{"formula": "trigonal Mg6IrAg2", "sg": "P-3m1", "case": "on the lattice of Mg6IrRh2", "xc": "r²SCAN", "near-Fermi-level density of states (DOS, window half-width ≈ 0.2 eV) [states/eV per atom]": 0.328}